DFT results

crystal  symmetry  case  method  remark  total spin moment per cell [μB]  maximum spin magnetic moment on a single atom [μB]
Ga7Te10  R32, no. 155  Fe_Te (site 1 of 5), 1 in every 20 substituted  LDA  -  2  2.247
Ga2In3N5  Cm, no. 8  V_In^0 (site 3 of 3), supercell of 30 atoms  PBEsol  doubtful: the moment doesn't fit the electron count, so bands are partly filled on this k-mesh  2.75  0.459